DFT results

tetragonal Al2 Hf1 In2 Ti3 (I4mm) | DFT-LDA (remark: doubtful: it includes the strain energy of another functional's geometry) | energy of mixing from Ti2InAl and Hf2InAl in the P4/mmm structure: 4.944 meV/atom